DFT results

With PBE0-D3(BJ)//ωB97X-D3(BJ), we obtain for the gas-phase ion-pair formation e⁻ + NiCl2(C2H4) → NiCl2⁻ + C2H4⁺ + e⁻ (remark: not checked against measurements) a thermochemical threshold at 0 K of 8.01 eV. Calculations on a free-standing 1.09 nm thick (110) film of Ir in Fm-3m (8 atomic layers, with 9.5 O atoms/nm² adsorbed in an ordered layer on the top face) with PBEsol on rescaled r2SCAN geometries yield a DOS at E_F per conductor atom of 1.20 states/(eV atom). With ωB97M-V//ωB97X-D3(BJ), we obtain for the electron-induced cleavage of a free ZrF₂(OH)₂ molecule into neutral ZrF₂(OH), the OH⁺ fragment ion and 2 outgoing electrons (remark: not checked against measurements) a thermochemical threshold at 0 K of 18.46 eV. Calculations on gaseous BMe(OH) (name: hydroxo(methyl)boron) with binary-encounter-Bethe (BEB) theory on Hartree-Fock orbitals with an ωB97M-V threshold (remark: not checked against measurements) yield a total electron impact ionisation cross-section at 50 eV of 6.15 Å², a total electron impact ionisation cross-section at 70 eV of 6.60 Å², a total electron impact ionisation cross-section at 100 eV of 6.49 Å², a total electron impact ionisation cross-section at 200 eV of 5.23 Å², a total electron impact ionisation cross-section at 500 eV of 3.11 Å² and a total electron impact ionisation cross-section at 1000 eV of 1.90 Å². Calculations on the reaction MoCl5 → MoCl4* + Cl* at a full inhibitor layer of acetic acid (bound by AcOH → C2H3O2* + ½ H2; 7.4 per nm²), less one molecule per cell, on bare W(110) (1.48 nm² cell, gas at 10 Pa) with transition-state theory on rev-vdW-DF2//r2SCAN+rVV10 (remark: not checked against measurements; a product has no bond to the surface, and might desorb; each molecule is taken to wait as the bound ion; the adsorbed precursor is ionized, so this holds only at about one per cell; the inhibitors move aside, over an unknown barrier; the product can fall back, so it assumes a further step that takes 1 s; with estimated vibrations) yield a common logarithm of the net per-site reaction rate in s⁻¹ at 250 °C, competition from other reactions ignored of -4.1, a common logarithm of the net per-site reaction rate in s⁻¹ at 400 °C, competition from other reactions ignored of -4.8 and a common logarithm of the net per-site reaction rate in s⁻¹ at 550 °C, competition from other reactions ignored of -6.4. Calculations on an O vacancy with added F near the interface of amorphous Al2O3 on amorphous InGaZnO4 (6.4 Å into the amorphous InGaZnO4 from interface 1) with r2SCAN (remark: one site in one model; shallow levels aren't counted) yield a charge state stable throughout the band gap of amorphous InGaZnO₄ of 1 e. With rev-vdW-DF2//r2SCAN+rVV10, we obtain for the reaction B2H6(g) → BH3* + BH3(g) (dissociative adsorption) at the two atoms of one dimer (bare Ge and bare Ge) on otherwise H-covered Ge(001)-2×1 under −3.0% in-plane strain (2.41 nm² simulation cell) (remark: r2SCAN+rVV10 missed its lab check on barriers; a lower path may exist; no saddle was found) an activation energy with respect to the adsorbed reactant of 1.40 eV and an overall kinetic barrier for reaction and desorption (largest cumulative climb between any state and a later one) of 1.40 eV. With r2SCAN, we obtain for Ge at the Σ7 symmetric tilt grain boundary with [0001] tilt axis and (21-30) boundary plane in hcp Ru (solute coverage of one atom per 0.61 nm²) (remark: this method missed its lab check) an E_seg at the most favorable segregation site, relative to a substitutional site in bulk Ru (negative if bound) of -1.22 eV. With HSE06 on r2SCAN+rVV10 geometries, we obtain for an isolated slab with 6 metal-atom layers built from bulk P42/nmc HfO₂ in the (001) orientation (2 adsorbed NH₃ per face per 25 Å² surface unit cell, indices based on a 3.6 × 3.6 × 5.2 Å unit cell) (remark: not checked against measurements; it may have no barrier to the lower form; sensitive to the arrangement of H; only metastable; the k-mesh can miss a band edge) a bulk-referenced electron affinity (average of the two surfaces) of -0.96 eV. Calculations on formation of a rearranged Ti(SiH₃)Cl₂⁺ ion via e⁻ + Ti(SiH₃)Cl₃ → Ti(SiH₃)Cl₂⁺ + Cl + 2e⁻ in the gas phase with PBE0-D3(BJ)//ωB97X-D3(BJ) (remark: not checked against measurements) yield a thermochemical threshold at 0 K of 11.94 eV. With HSE06 on r2SCAN geometries, we obtain for an O atom (bonded to 1 Ga and 3 Zn; 2.45 Å from the defect) at interstitial H (charge -1; as H on metal; nearest metals Zn at 1.7 Å, Zn at 1.8 Å, In at 2.2 Å, Zn at 2.5 Å and In at 3.2 Å) in amorphous-phase InGaZnO₄ (remark: such values missed their lab check; a learned potential made the glass; usually not the lowest form at this charge) a NQCC C_Q for ¹⁷O of -1.81 MHz. With r2SCAN ΔSCF on r2SCAN+rVV10 geometries, we obtain for a Cl atom (in CH3Cl2HfO; bonded to Hf; Cl-Hf 2.39 Å) of the adsorbed product of the step O-HfCl3* + MeOH → O-HfCl2(OMe)* + HCl (earlier: HfCl4 binds at O-H and loses Cl as HCl) on SiO₂(101) (α-cristobalite, single SiOH: 4.9 nm⁻²) (θ = 0.61 nm⁻²) (remark: not checked against measurements; the product may have lower forms) a Cl 2p3/2 binding energy shift relative to Cl bonded to Hf in gas-phase HfCl₄ of -1.33 eV, an initial-state contribution to the Cl 2p3/2 core-level shift relative to Cl bonded to Hf in gas-phase HfCl₄ of -0.79 eV and a screening term in ΔE_B(Cl 2p3/2) relative to Hf-bound Cl in HfCl₄(g) of -0.54 eV.